r²SCAN run on Zr6Pt16Si7 (space group Fm-3m) finished: formation energy = -1.03 eV per atom
r²SCAN run on PbS (space group P2_1/m) finished: formation energy = -0.57 eV per atom [experiment: PbS (Fm-3m): formation enthalpy -100.4 kJ/mol (298 K)]